| Formula | Space group | Method | Result |
|---|---|---|---|
| Ga3Ti2 | P4/m, No. 83 | r²SCAN | rms displacement at 298 K (Ti, c) 0.068 Å; rms displacement at 298 K (Ti, perpendicular to c) 0.068 Å; rms displacement at 298 K (Ga, c) 0.076 Å; rms displacement at 298 K (Ga, perpendicular to c) 0.077 Å |
| Ba2FHI2 | P-4m2, No. 115 | r²SCAN+rVV10 | rms displacement at 298 K (Ba, c) 0.125 Å; rms displacement at 298 K (Ba, perpendicular to c) 0.100 Å; rms displacement at 298 K (H, c) 0.174 Å; rms displacement at 298 K (H, perpendicular to c) 0.168 Å; rms displacement at 298 K (I, c) 0.127 Å; rms displacement at 298 K (I, perpendicular to c) 0.119 Å |
| Ba3InS6Sm | R-3c, No. 167 | r²SCAN+rVV10 | rms displacement at 298 K (Ba, c) 0.099 Å; rms displacement at 298 K (Ba, perpendicular to c) 0.098 Å; rms displacement at 298 K (Sm, c) 0.078 Å; rms displacement at 298 K (Sm, perpendicular to c) 0.091 Å; rms displacement at 298 K (In, c) 0.079 Å; rms displacement at 298 K (In, perpendicular to c) 0.092 Å |
| CaCuAs2O7 | P21/c | r²SCAN | rms displacement at 298 K (Ca, a) 0.090 Å; rms displacement at 298 K (Ca, b) 0.084 Å; rms displacement at 298 K (Ca, c) 0.110 Å; rms displacement at 298 K (Cu, a) 0.079 Å; rms displacement at 298 K (Cu, b) 0.076 Å; rms displacement at 298 K (Cu, c) 0.085 Å |